DFT results

HSE06 ΔSCF on r²SCAN+rVV10 geometries predicts that a Sb atom (in C2H5OSb; bonded to O, and to O of the surface) of the adsorbed product of the step O-Sb(OEt)2* + H → O-Sb(OEt)* + EtOH (earlier: Sb(OEt)3 binds at O-H and loses OEt as EtOH) on SiO2(101) (α-cristobalite, single SiOH: 4.9 nm⁻²) (areal coverage of 0.61 per square nanometer) (remark: not checked against measurements; the product may have lower forms; less sure, as electrons probably drifted into a level that the hole pulls down; about the mean of a spin-split line) has a core-level Sb 3d5/2 binding-energy shift (relative to Sb bonded to 3 O in gaseous Sb(OEt)3) of -0.27 eV.
r²SCAN+rVV10 gives the band of the Hf-O stretch of OH bonded to two Hf (mixed with the antisymmetric W-F stretch of F bonded to Hf and W; antisymmetric Hf-O stretch of O bonded to three Hf and W; the lower in wavenumber of 2 such; one mode per cell) at the reacting site after the step O-H* + WF6 → O-WF5* + HF on hydroxylated monoclinic HfO2(-111), with 2.3 terminal OH and 2.3 bridging OH per nm² (1.3 nm² cell) (remark: such values missed their lab check in r2SCAN+rVV10; other bonds also changed, which the equation doesn't show; the product may have lower forms; less sure, as it couples to atoms that were held) a harmonic normal-mode frequency of 440 1/cm and a harmonic vibrational frequency upon H-to-D isotopic substitution of 433 1/cm.